Calculated properties

disodium hexachlorostannate (space group No. 162) | r2SCAN | average volume per atom 25 A^3/atom
GaAl2As2Sb (space group No. 44) | BEEF-vdW | average volume per atom 26 A^3/atom